Simulation summary

| crystal | space group | case | functional | computed E_gap [eV] |
|---|---|---|---|---|
| ZrTiAg8 | C2/m | - | DFT-HSE06 | 0.0 |
| W4Mo3 (110) surface | C2/m | 13.0 Å film | DFT-r2SCAN | 0.0 |
| HfZrO | P3m1 | - | HISS+SOC | 0.0 |
| LaRuNiAs2 (100) surface | P4/nmm | 6.4 Å film | DFT-HSE06 | 0.0 |
| Y3Zn2Al3 (010) surface | Cmcm | 10.5 Å film | DFT-HSE06 | 0.0 |
| MgY3Pd2CuAl2 | Amm2 | - | HSEsol | 0.0 |
| Ag4Cu | C2/c | - | DFT-HSE06 | 0.0 |
| Zn3S2Te (11-20) surface | P3m1 | 5.9 Å film | DFT-HSE06 | 3.0 |